Calculated properties

DFT-r2SCAN predicts that the C14 Laves phase BaMg2 (0001) surface (Mg termination above Ba) has a WF of 2.68 eV.
DFT-r2SCAN predicts that the B4OsPu (2 2 1) surface (space group Cmmm, No. 65) (2 B termination above B) has a WF of 4.01 eV.
r2SCAN+rVV10 predicts that the (01-111) surface of Sr2N (space group R-3m) (ending in Sr over Sr, N and Sr) has a WF of 2.65 eV.
DFT-r2SCAN predicts that the (010) surface of Nb6O (space group C2/m) (ending in Nb2O over 2 Nb) has a WF of 3.77 eV.
DFT-r2SCAN predicts that the CaGa2Pt3 (10-10) surface (space group P6/mmm, No. 191) (a half layer of Ga termination above 2 Pt) has a WF of 4.81 eV.
DFT-r2SCAN gives the (10-11) surface of Sc4RhPt2Zn (space group R-3m) (ending in Sc over Pt, Sc and Rh) a WF of 3.21 eV.
DFT-r2SCAN predicts that the Mg3O11Ta6 (01-11) surface (space group P-3m1, No. 164) (a half layer of Mg termination above Ta) has a WF of 1.98 eV.
DFT-r2SCAN gives the Bi2CuS5Sn (0 0 1) surface (space group Cmc21, No. 36) (a half layer of S termination above S and Bi) a WF of 5.11 eV.